Computed values

compound & space group & theory & absorption of a small sphere in water (400 to 700 nm) [μm²/μm³] & absorption of a small sphere in water (700 to 1350 nm) [μm²/μm³] \\
\hline
hexagonal Zr$_2$Fe$_3$Sn & No. 194 & DFT-r2SCAN & 15 & 3.9 \\
tetragonal LuU$_4$O$_4$S$_5$ & No. 139 & DFT-r2SCAN & 3.3 & 4.4 \\
tetragonal Sr$_2$Mg$_4$Zn$_3$Ga & No. 115 & DFT-r2SCAN & 25 & 3.4 \\
tetragonal La$_2$Ni$_4$PtGe$_3$ & No. 115 & DFT-r2SCAN & 21 & 6.3 \\
CaEu2AsBr3 & P4/mmm, tetragonal & r2SCAN+rVV10 & 8.9 & 3.4 \\
tetragonal Ca$_2$PdAuN & No. 123 & DFT-r2SCAN & 24 & 4.4 \\
hexagonal Ca$_2$MgRh$_3$ & No. 194 & DFT-r2SCAN & 18 & 3.5 \\
Lu2Pd2In & P4/mbm & DFT-r2SCAN & 21 & 5.2 \\
cubic Ba$_2$FePtO$_6$ & No. 225 & r2SCAN+U & 8.9 & 2.8 \\
tetragonal YPd$_7$Sn$_2$ & No. 139 & DFT-r2SCAN & 15 & 6.2 \\
BaAu6Sb2 & P4/mmm & DFT-r2SCAN & 17 & 6.4 \\
Mg3Pt2Zn4 & P-3m1 & DFT-r2SCAN & 26 & 2.0 \\
tetragonal MgCu$_6$Si$_2$ & No. 123 & DFT-r2SCAN & 19 & 4.5 \\
KGaGeTe3 & Cmcm & r2SCAN+rVV10 & 6.3 & 1.4 \\
orthorhombic Ca$_3$Au$_4$Ge$_4$ & No. 71 & DFT-r2SCAN & 19 & 11 \\
monoclinic Zr$_2$GeSi & No. 11 & DFT-r2SCAN & 14 & 5.7 \\
CaYPdGa & F-43m & DFT-r2SCAN & 21 & 14 \\
hexagonal SrNiCuSi & No. 187 & DFT-r2SCAN & 33 & 5.4 \\
hexagonal Y$_2$Rh$_3$Sb & No. 194 & DFT-r2SCAN & 14 & 4.5 \\
Sc2PtIn8 & P4/mmm & DFT-r2SCAN & 13 & 4.0 \\
MgNi7P2 & I4/mmm & DFT-r2SCAN & 18 & 4.4 \\
tetragonal Sc$_3$MgAl$_2$ & No. 123 & DFT-r2SCAN & 18 & 3.8 \\
orthorhombic MgIr$_4$B$_3$ & No. 47 & DFT-r2SCAN & 12 & 8.0 \\
orthorhombic ScSe$_5$ & No. 63 & r2SCAN+rVV10 & 22 & 4.6 \\
Ni5Cu2Zn & I4/mmm & DFT-r2SCAN & 19 & 3.6 \\
tetragonal NbNi$_7$As$_2$ & No. 139 & DFT-r2SCAN & 13 & 3.4 \\
rhombohedral CaMg$_2$CuAu$_4$ & No. 166 & DFT-r2SCAN & 21 & 3.0 \\
tetragonal LaAg$_8$Al$_4$ & No. 139 & DFT-r2SCAN & 20 & 4.2 \\
Ag2PtBr5 & Cmcm & r2SCAN+rVV10 & 12 & 13 \\
tetragonal Ca$_2$AgAu$_3$Al$_4$ & No. 115 & DFT-r2SCAN & 26 & 4.1 \\
monoclinic NiPdGa$_2$ & No. 4 & DFT-r2SCAN & 14 & 4.7 \\
orthorhombic Sr$_2$Pd$_2$Ge$_3$ & No. 63 & DFT-r2SCAN & 16 & 7.3 \\